{"compound": "acid dissociation [Au(CH2N5)(H2O)] ⇌ [Au(CH2N5)(OH)]⁻ + H⁺ in water", "system": "ligand, in any protonation state: 5-aminotetrazolate", "method": "r2SCAN-D4/SMD//B3LYP-D4 with 12 explicit outer waters", "remark": "the same calculation in ωB97M-V/SMD missed its lab check; the method's mean absolute error on like measurements is 2.6 log units", "pKa at 25 °C": 4.7}
{"compound": "AlClF2* → AlF2* + Cl* on the Al-terminated Ni2Al3(10-11) surface", "method": "harmonic transition-state theory on RPBE//rev-vdW-DF2", "log10 of the forward rate constant in s⁻¹ (200 °C)": 8.7, "log10 of the forward rate constant in s⁻¹ (300 °C)": 9.5, "log10 of the forward rate constant in s⁻¹ (400 °C)": 10.1, "log10 of the backward rate constant in s⁻¹ (300 °C, per site at unit coverages)": 10.0, "log10 of the reaction probability per collision from the gas (300 °C)": 0.0}
{"compound": "gas-phase conversion of TiBr2I2 to TiBrI3 via protonolysis by HI with release of HBr", "method": "ωB97X-D3(BJ)", "reaction entropy at 298 K and 1 bar [J/(mol K)]": -5.7, "zero-point contribution to the reaction enthalpy [kJ/mol]": 1.3}
{"compound": "Ti(0001) with a terrace F coverage of 3.4 nm⁻²", "system": "etch step *TiF + *F → TiF2(g) (the Ti is an adatom, and takes F from the terrace), 1.19 nm² cell", "method": "rev-vdW-DF2//r2SCAN+rVV10", "remark": "not checked against measurements; its electronic state is in doubt; r2SCAN+rVV10's magnetism here may be an artefact; the open-shell product is less sure", "reaction energy (to the separated products) [eV]": 4.40, "desorption energy of the gaseous product [eV]": 4.21, "desorption energy of the gaseous product (from its lowest adsorbed form found) [eV]": 4.34}
{"compound": "the reaction Zn(iPr-amd)(C2H5)* → Zn(iPr-amd)* + C2H5* on Co(0001)", "system": "iPr-amd: N,N'-diisopropylacetamidinate", "method": "rev-vdW-DF2", "remark": "this method missed its lab check", "activation barrier from the adsorbed reactant [eV]": 0.43, "energy of the transition state relative to the gas-phase reactant [eV]": -1.79}
{"compound": "monoclinic HfO2", "space_group": "P21/c", "system": "Nb on Hf's site next to interstitial N, charge +1, spin 1/2, about C1 symmetry, nucleus: Nb with 7 O at 1.98 to 2.29 Å and 1 N at 2.09 Å, part of the defect, 2.09 Å from the atom with the most spin", "method": "DD-PBE0 on HSE06 geometries", "remark": "this charge is never the stable one", "net spin on the atom (in its Voronoi cell) [electrons]": -0.024}
{"compound": "beta-Ga2O3", "space_group": "C2/m", "system": "cadmium on the gallium site, charge +1, spin 1, on the Ga site with 6 O at a mean 2.00 Å, about Cs symmetry, nucleus: O with 2 Ga at 1.83 Å and 1 Cd at 2.06 Å, 3.14 Å from the atom with the most spin", "method": "DD-PBE0 on HSE06 geometries", "isotropic ¹⁷O hyperfine coupling a [MHz]": -23.0, "axial ¹⁷O hyperfine coupling b (A∥ = a + 2b) [MHz]": -13.0, "quadrupole coupling eQVzz/h of ¹⁷O [MHz]": 7.96, "net spin on the atom (in its Voronoi cell) [electrons]": 0.152}
{"compound": "α-cristobalite SiO2(101) with 4.9 Q³ silanols/nm²", "system": "C atom (in a molecule with no bond to the surface; bonded to 3 H and Si; one of 3 alike) of intact adsorbed SiMe3(OH), coverage 0.61 per nm²", "method": "PBEsol ΔSCF on r2SCAN+rVV10 geometries", "remark": "its lab check passed, but had no case like this", "core-level C 1s binding energy (from the vacuum level of the adsorbate-free surface, calibrated to one measured line) [eV]": 289.99}
{"compound": "Ni2Si", "space_group": "Pnma", "system": "Cl trapped at a vacancy of Si, Cl next to 9 Ni, including the vacancy's formation, Cl taken from HCl with release of H2, removed Si referred to the pure element", "method": "r2SCAN+rVV10 on rescaled r2SCAN geometries", "remark": "not checked against measurements", "solution energy (without zero-point energy) [eV]": 4.61, "solution energy (with zero-point energy from r2SCAN) [eV]": 4.60}
{"compound": "Zn2SnO4 (P4122) containing 7.7×10²⁰ cm⁻³ substitutional Sb on Sn sites (6.25% site fraction)", "system": "periodic array of neutral dopants, at the undoped r2SCAN lattice, no spin-orbit coupling", "method": "LAK on r2SCAN geometries", "remark": "the same calculation in HSE06 missed its lab check", "optical effective mass along c (undoped host with as many electrons in rigid bands) [m_e]": 0.403, "optical effective mass perpendicular to c (undoped host with as many electrons in rigid bands) [m_e]": 0.398}
{"compound": "reaction of adsorbed TaNI3 with adsorbed H to form adsorbed TaNI2 and HI on the N-terminated (10-11) surface of ε-TaN", "method": "harmonic transition-state theory on rev-vdW-DF2", "remark": "this method missed its lab check on barriers; the barrier may be too low, as DFT didn't follow the whole path; the saddle is mainly another motion than the bond's breaking", "log10 of the forward rate constant in s⁻¹ (200 °C, per site at unit coverages)": -14.8, "log10 of the forward rate constant in s⁻¹ (300 °C, per site at unit coverages)": -9.8, "log10 of the forward rate constant in s⁻¹ (400 °C, per site at unit coverages)": -6.2}
{"compound": "wurtzite GaN", "space_group": "P63mc", "system": "B on Ga's site next to Mn on Ga's site, in its lowest form at each charge", "method": "r2SCAN meta-GGA", "remark": "not checked against measurements", "lowest principal value of the elastic dipole (positive if it expands the crystal) (charge 0) [eV]": -19.5, "middle principal value of the elastic dipole (positive if it expands the crystal) (charge 0) [eV]": -14.1, "highest principal value of the elastic dipole (positive if it expands the crystal) (charge 0) [eV]": -11.0}
{"compound": "InP", "system": "hydrogen interstitial next to boron on the indium site, charge +1, atom: P with 1 B at 1.96 Å and 3 In at 2.64 to 2.66 Å, 2.0 Å from the defect", "method": "PBEsol ΔSCF on r2SCAN geometries", "remark": "such values missed their lab check, which had only other elements; one k-point can split like atoms by about 0.3 eV", "core-level P 2p binding-energy shift (relative to the perfect crystal) [eV]": 0.66}
{"compound": "bare Cu(100)", "system": "ordered monolayer of the amine C10H6F17N (R-NH2 → RNH2*, R = 1H,1H,2H,2H-perfluorodecyl), 3.16 molecules per nm², 1 per cell", "method": "rev-vdW-DF2", "remark": "this kind of calculation missed its lab check", "monolayer thickness (from the uncoated surface's top atom to the molecules', not counting H) [Å]": 12.4}
{"compound": "amorphous indium-gallium oxide (3:1 In:Ga)", "system": "In atom (bonded to 5 O; 3.56 Å from the defect) at an O vacancy holding one H (charge +1; as H on metal; the missing O was bonded to 4 In; nearest metals In at 2.2 Å, In at 2.3 Å, In at 2.3 Å, In at 2.4 Å and In at 3.6 Å)", "method": "r2SCAN meta-GGA", "remark": "such values missed their lab check, which had only other elements; a learned potential made the glass", "quadrupole coupling C_Q of ¹¹⁵In [MHz]": -393, "field-gradient asymmetry η": 0.43}
{"compound": "two-atom system of uncharged Tc and Re in free space", "system": "lowest electronic state found, spin-unrestricted", "method": "scalar-relativistic MP2", "remark": "unlike r2SCAN's", "net number of unpaired spins (2 Å apart)": 0.00}